{"compound": "Co3RuSi4", "space_group": "R3, #146", "method": "LAK", "magnetic moment [μB/atom]": 0.37}
{"compound": "AgKMnO2", "space_group": "Ama2, #40", "method": "r2SCAN", "magnetic moment [μB/atom]": 0.00}